Calculated properties

1. gaseous TiCl(OH)2, name: chlorodihydroxotitanium: binary-encounter-Bethe (BEB) theory on G0W0 levels//ωB97X-D3(BJ) (remark: not checked against measurements) total ionization cross section at an incident electron energy of 10 eV 0.0737 Å², total ionization cross section at an incident electron energy of 12 eV 0.291 Å², total ionization cross section at an incident electron energy of 15 eV 1.80 Å², total ionization cross section at an incident electron energy of 20 eV 4.29 Å², total ionization cross section at an incident electron energy of 30 eV 7.67 Å², total ionization cross section at an incident electron energy of 50 eV 10.5 Å²
2. gaseous MoCl2, name: molybdenum dichloride: binary-encounter-Bethe (BEB) theory on G0W0 levels//ωB97X-D3(BJ) (remark: not checked against measurements) total ionization cross section at an incident electron energy of 10 eV 0.154 Å², total ionization cross section at an incident electron energy of 12 eV 0.696 Å², total ionization cross section at an incident electron energy of 15 eV 2.79 Å², total ionization cross section at an incident electron energy of 20 eV 5.96 Å², total ionization cross section at an incident electron energy of 30 eV 9.73 Å², total ionization cross section at an incident electron energy of 50 eV 12.4 Å²